Computed values

MGGAC predicts that Al4Zr2C5 in R-3m has a density of states N(E) averaged over approximately EF ± 0.4 eV of 0.141 states/eV per atom.
DFT-PBEsol predicts that Mg2PbZnS4 in P3m1 (remark: doubtful) has an orientationally averaged effective hole mass (harmonic average) of 1.592 m_e.
DFT-HSE06 predicts that Fe6GaMg in P4/mmm (remark: doubtful: it relaxed to a cell whose proportions differ from the given one's by over 8%) has a V/N of 13.3 Å³/atom.
r2SCAN+D3(BJ) gives C2H5N3O3 in Cc (at 4 GPa) a largest O–ligand distance in the first coordination shell of 1.242 Å and a volume strain εV of -11.79 %.
r2SCAN+rVV10 predicts that Sn3TiSSe7 in Cm has a Hill shear modulus of 18.69 GPa, a polycrystalline Young's modulus (Hill) of 46.63 GPa and a Poisson's ratio νH in the Hill approximation of 0.248.
DFT-PBEsol predicts that Pt8Cu in I4/mmm has a V/N of 14.7 Å³/atom.
DFT-HSE06 predicts that K2BaCd2Te4 in C2/m has a formation energy per atom of -1.12 eV atom⁻¹.
PET-OMat-S (machine-learned potential) gives Mn2CoSn3 in Cmmm a Hill shear modulus of 54.28 GPa, a polycrystalline Young's modulus (Hill) of 132.4 GPa, a Poisson's ratio νH in the Hill approximation of 0.220, a polycrystalline longitudinal sound velocity of 4.385 km s⁻¹, a shear sound speed (polycrystalline) of 2.628 km s⁻¹ and a θD from the mean sound velocity of 327.4 K.
DFT-HSE06 gives Ti3Cr3C4 in P3m1 (remark: doubtful) a formation energy per atom of -0.20 eV atom⁻¹.
DFT-r2SCAN gives Y2NiZnO6 in C2/m a calculated band gap of 1.33 eV.
LDA (VWN) gives MgTiHgGa in Pmmm a calculated band gap of 0.00 eV.
DFT (LDA) gives C20H8I2Mn2O8S2 in P-1 a calculated band gap of 1.72 eV.